[harmonic transition-state theory on RPBE//rev-vdW-DF2] splitting of surface-bound Si2Cl6 into surface-bound SiCl2SiCl3 and Cl on the Co/Si-terminated (100) face of CoSi already carrying 13.7 adsorbed silicon atoms per square nanometer, 1.17 nm² cell (remark: may be too fast, as any rise to the separated fragments isn't counted; the reactant is unbound in this method, so this means little): log10 of the forward rate constant in s⁻¹ (200 °C) = 2.7, log10 of the forward rate constant in s⁻¹ (300 °C) = 4.3, log10 of the forward rate constant in s⁻¹ (400 °C) = 5.5
[r2SCAN] aluminium nitride, calcium–vacancy defect pair (Ca_Al–V_N), charge +2 (remark: such values missed their lab check): initial-state N 1s binding-energy shift from the perfect crystal (mean over 2 atoms 2.7 Å from the defect's centre, the lower in value of 2 sorts there) = -0.11 eV, initial-state N 1s binding-energy shift from the perfect crystal (one atom 2.7 Å from the defect's centre, the higher in value of 2 sorts there) = 0.02 eV, initial-state N 1s binding-energy shift from the perfect crystal (one atom 2.9 Å from the defect's centre) = 1.30 eV, initial-state N 1s binding-energy shift from the perfect crystal (mean over 2 atoms 3.2 Å from the defect's centre, the lower in value of 2 sorts there) = 1.42 eV, initial-state N 1s binding-energy shift from the perfect crystal (mean over 2 atoms 3.2 Å from the defect's centre, the higher in value of 2 sorts there) = 1.48 eV, initial-state N 1s binding-energy shift from the perfect crystal (mean over 2 atoms 3.5 Å from the defect's centre) = 1.16 eV
[harmonic transition-state theory on optB88-vdW//rev-vdW-DF2] reaction Ir(acac)(CO)2* → Ir(acac)(CO)* + CO* on Ir(211) precovered with 1.6 acac per nm², 1.82 nm² cell, acac: acetylacetonate (remark: the same calculation in rev-vdW-DF2 missed its lab check on clean surfaces' barriers; the layer rearranges into a higher form than its reference, and a lower one may exist; the layer has a lower arrangement that the search missed; the search may have missed a lower arrangement of the layer; may be too fast, as any rise to the separated fragments isn't counted): log10 of the forward rate constant in s⁻¹ (200 °C) = 12.9, log10 of the forward rate constant in s⁻¹ (300 °C) = 12.9, log10 of the forward rate constant in s⁻¹ (400 °C) = 12.9
[PBEsol on HSE06 geometries] baddeleyite-type hafnium(IV) oxide, indium–lithium defect pair (In_Hf–Li_i), charge -1, spin 1/2, about C1 symmetry, nucleus: Hf with 7 O at 2.04 to 2.24 Å, 3.31 Å from the atom with the most spin (remark: hardly checked against measurements for such a metal; this charge is never the stable one; the orbital term is left out, and may be large; the isotropic part lacks core polarization): isotropic ¹⁷⁷Hf hyperfine coupling a = 12.0 MHz, axial ¹⁷⁷Hf hyperfine coupling b (A∥ = a + 2b) = -1.07 MHz
[HSE06 ΔSCF on r2SCAN+rVV10 geometries] amorphous Al2O3 with 7.2 OH groups/nm², surface Al atom (bonded to 5 O, and to N of the adsorbate; 1.8 Å below the adsorbate-free surface's top heavy atom) beside intact adsorbed W(NtBu)2(NMe2)2, coverage 0.45 per nm² (remark: its lab check passed, but had no case like this; one small patch, and a learned potential made the glass; the surface is metastable, as it has a lower form; at best metastable, as a reacted form is lower): core-level Al 2p3/2 binding-energy shift (relative to the substrate's own line) = 0.24 eV
[r2SCAN with half a core hole] non-crystalline In–Ga–Zn oxide with [In]:[Ga]:[Zn] = 5:1:3, O atom (neighbours Ga at 1.82 Å (which has 4 O), In at 2.07 Å (5 O), In at 2.19 Å (6 O)), defect-free, quenched sample 5, 1 eV broadening, energy scale calibrated to ZnO's measured peak (remark: not checked against measurements; a learned potential made the glass): peak cross-section of the O K-edge absorption (1st of 4 peaks) = 0.94 Mb, peak cross-section of the O K-edge absorption (2nd of 4 peaks) = 1.02 Mb, peak cross-section of the O K-edge absorption (3rd of 4 peaks) = 0.69 Mb, peak cross-section of the O K-edge absorption (4th of 4 peaks) = 0.57 Mb
[r2SCAN+rVV10] a-SiOCN containing 11 at.% H (Si40O40N18C10H14 cell), reaction Si-O + CH3OH → Si-OCH3 + H-O of one molecule with one Si-O bond, at one 1.6 Å bond picked as typical, with the attacked Si bonded to 3 O and 1 C, and the leaving O to 2 Si at an angle of 120° to the bond (remark: barely checked against measurements; the glass is a bond-switching model; probably about 0.2 eV too low, to judge by coupled cluster on molecules; the attacked bond doesn't fully break; a higher saddle may lie on the way): transition-state energy (relative to the free gas and the empty glass) = 2.16 eV, activation barrier (from the molecule's lowest state beside the bond) = 2.97 eV
[HSE06 on r2SCAN geometries] an extra Ir atom in amorphous LaAlO3, charge -1, Fermi level at mid-gap, mean over cells' lowest sites (remark: not checked against measurements; a learned potential made the glass): solution energy (against a free Ir atom) = -2.57 eV
[RPBE on r2SCAN+rVV10 geometries] short-circuited TiN(111)/Al0.67Sc0.33N(0001)/TiN(111) capacitor with a wurtzite film and Ti-terminated electrodes, 8 cation planes thick, ordered alloy with zigzag chains of the rarer cation, rock-salt TiN strained to fit the film, abrupt single-domain model, with 1 N removed and 1 O added for each outermost cation at its top interface, polarized toward the top interface (remark: not checked against measurements; the electrode is strained by up to 5.6%; includes any change in the interface's reconstruction): energy change from the stoichiometric interface (relative to N2 and O2 at 0 K, uncorrected) = -2.45 eV per N replaced
[HISS + one-dimensional multiphonon theory with HSE06 coupling] 2H-tungsten(IV) sulfide (No. 194), sulfur-site carbon (C_S), net spin 0 μB at charge 0 and 1 μB at charge -1 (remark: other routes probably dominate; such values missed their lab check badly, and real capture can be far faster): direct multiphonon capture cross-section at 300 K (hole capture at charge -1) = 2.1e-15 cm²
[HSE06-D3(BJ)//r2SCAN+rVV10] Si0.5Ge0.5(100)-(2×1), with one H on each dimer atom, etch step F2(g) → F (on the site's neighbour Si) + F (on the site's own Si), with the surface's Si-Si (the named bond) parted (the first reaction of F2 near the Si-Si back bond of (*GeH)(*Si)2SiH), near the site: one Si that starts bonded to Si at 2.35, Si at 2.36, Si at 2.40 and Ge at 2.41 Å, 1.22 nm² cell (remark: not checked against measurements; one random arrangement of the alloy): reaction energy (from the separated reactants to the product) = -6.82 eV
[RPBE on r2SCAN geometries] scandium trialuminide (No. 221), vacancy-mediated migration of bismuth, on Al's site, paired with a vacancy of Al (remark: not checked against measurements): solute-vacancy binding energy (positive if they attract) = 0.56 eV